Crystal, Space group, System, Method, Remark, Result
tetragonal ordered Mn₂FeGe₀.₅Si₀.₅, "P4̄m2, #115", "Fe_Si⁰ defect, 32-atom host supercell", r²SCAN+rVV10, -, DOS near EF (about ±0.4 eV) 0.684 states/eV per atom; spin polarization P close to the Fermi level -3.91 %; total magnetic moment per cell 67.61 μB; maximum atom-resolved spin moment 3.349 μB
triclinic Zr₅V₂C₂N₅, "P1, #1", "Vac_N⁰ defect (site 5 of 5), 28-site supercell, all Δμ = 0 relative to the elemental phases", HSE, doubtful: it includes the strain energy of another functional's geometry, formation enthalpy 3.49 eV
tetragonal ScIn, "P4/mmm, #123", "Zr_Sc defect, 1 of 16 replaced", PET-OMAD-S (machine-learned potential), -, energy of substitution 0.31 eV
trigonal LiSrZnF₆, "P312, #149", "V_F⁰ defect, 27-site supercell, all Δμ = 0 relative to the elemental phases", PET-MAD-S 1.6 (machine-learned potential), -, formation enthalpy 0.60 eV
tetragonal HfZrAg(100) surface, "P4/nmm, #129", film thickness 7.7 Å, r²SCAN, -, DOS near EF (about ±0.2 eV) 0.805 states/eV per atom
tetragonal Mg₂PdBi, "P4/mmm, #123", -, r²SCAN+SOC, doubtful, mean carrier speed at the Fermi energy 7.388 10⁵ m/s
tetragonal CuHg₂BSe₄, "I4̄, #82", "Ga_B defect, 1 of 5 replaced", r²SCAN, -, energy of substitution -1.46 eV
rhombohedral TiVO₃, "R3c, #161", -, SevenNet-l3i5 (machine-learned potential), not the ground state, excess enthalpy over a mechanical mixture of R3̄c V₂O₃ and R3̄c Ti₂O₃ -47.36 meV atom⁻¹
rhombohedral Rb₃K₂CuSb₂, "R3̄m, #166", "Ba_Rb defect (next to 3 Cu, 4 K, 4 Rb and 3 Sb), 1 of 12 replaced", GGA-PBEsol, doubtful, energy of substitution 0.22 eV
Sr4PbS5, I4/m, "(110) surface, 6.7 Å film", BLYP, -, VBM depth below vacuum 3.51 eV
rhombohedral Be₆NiZn(112̄0) surface, "R3̄m, #166", film thickness 9.2 Å, r²SCAN+rVV10, -, DOS near EF (about ±0.2 eV) 0.266 states/eV per atom
Nb₃TeCl₇, -, "V_Cl⁰ defect (site 3 of 3) in a sheet, 33-atom host supercell", GGA-PBEsol, -, total magnetic moment per cell 1 μB; maximum atom-resolved spin moment 0.196 μB